DFT results

The band of the Hf-O stretch of OH bonded to Hf (one mode per cell) at the reacting site after the step (O)2Hf(NEtMe)2* + H2O → (O)2Hf(NEtMe)(OH)* + HNEtMe (earlier: Hf(NEtMe)4 binds at O-H and loses NEtMe as HNEtMe, then the grafted group loses NEtMe as HNEtMe to another O-H) on amorphous SiO₂ with 4.1 OH/nm² (1.5 nm² cell) was studied in DFT (PBEsol) (remark: not checked against measurements; one small patch, and a learned potential made the glass; the product may have lower forms; less sure, as it couples to atoms that were held; rough, from few k-points), where its absolute IR intensity A per cell (E ∥ surface, both directions summed) equals 10 km/mol.
Within DFT (PBEsol), the band of the symmetric N-H stretch of hydrogen-bonded NH2 bonded to Si (6 modes per cell) at the reacting site before the step N-H* + HfCl4 → N-HfCl3* + HCl on β-Si₃N₄(101̄0) surface terminated with 4.5 NH₂ and 4.5 NH per nm² (1.3 nm² cell) (remark: not checked against measurements; rough, from few k-points) is found to have an absolute IR intensity A per cell (E ∥ surface, both directions summed) of 1700 km/mol.
Within rev-vdW-DF2, the band of the bend of SiH bonded to three Si (8 modes per cell) at the reacting site after the step Si-H* + SiMe3(NMe2) → Si-SiMe3* + HNMe2 on Si(111), with one H on each top Si atom (1.2 nm² cell) (remark: not checked against measurements; the product may have lower forms) is found to have a per-cell infrared absorption intensity for light polarized normal to the surface of 4.7 km/mol.